First-principles data

## Ga$_{3}$Sr$_{3}$N$_{5}$(10-1) (P-1), Sr termination above Ga
r2SCAN meta-GGA results
surface energy σ: 0.9 J/m2

## CaS3O10 (P21/c)
r2SCAN with HSE06 band edges results
remark: only lower bounds
p-type pinning energy E$_{pin}$(p) − E$_{VBM}$: 0.38 eV